compound & case & functional & remark & transition-state energy relative to the adsorbed reactant [eV] & saddle-point energy with respect to the gaseous reactant [eV] \\
\hline
reaction Ti(CH3CH(CH3)O)4* → Ti(CH3CH(CH3)O)3(CH3C(CH3)O)* + H* on Si-terminated C54-TiSi2(111) precovered with 3.3 N(CH3)2 per nm² & simulation cell of 1.82 nm² in the surface plane & optB88-vdW//rev-vdW-DF2 & the same calculation in rev-vdW-DF2 missed its lab check on clean surfaces' barriers & 1.74 & 0.55 \\